Calculated properties

Task: estimate the ωB97M-V//r2SCAN+rVV10 with a CCSD(T) cluster correction result for the reaction aniline → NHPh* + H* (by N-H scission, opening one of the surface's Si-O bonds) on dried amorphous SiO2, with strained, exposed Si and 1.4 free OH per nm² (1.45 nm² cell) (remark: r2SCAN+rVV10 missed its lab check on barriers; one patch of a glass that a learned potential made; the slab has a lower form).
Answer: ΔE‡ relative to the separated reactants -1.11 eV

Q: What does optB88-vdW//r2SCAN+rVV10 give for the reaction [C2H3O2]* + RuCpEt(CO)2 → [C2H3O2]Ru(C5H5)Et(CO)* + CO (RuCpEt(CO)2 = dicarbonyl(cyclopentadienyl)(ethyl)ruthenium) at a full inhibitor layer of acetic acid (bound by AcOH + NH2* → C2H3O2* + NH3; 4.3 per nm²), less one molecule per cell, on a-Si3N4 with 4.3 NH2/nm² and 4.3 NH/nm² (in-plane cell area 1.16 nm²) (remark: not checked against measurements; an unconfirmed saddle; its edge-sharing tetrahedra may be unusually reactive; one patch of a glass that a learned potential made; the slab has a lower form)?
A: The ΔE‡ relative to the separated reactants is 1.49 eV and the activation barrier from the adsorbed state is 2.52 eV.

Task: estimate the rev-vdW-DF2//r2SCAN+rVV10 result for the reaction RuO4 → RuO3* + O* at a full inhibitor layer of HCOOH (bound by HCOOH → CHO2* + ½ H2; 7.6 per nm²) on Ru (0001), bare (in-plane cell area 1.57 nm²) (remark: not checked against measurements; other bonds change too; the top may be a constrained point on the way into the layer).
Answer: ΔE‡ relative to the separated reactants 0.20 eV and ΔETS, inhibited minus uninhibited surface, each at its best site 4.74 eV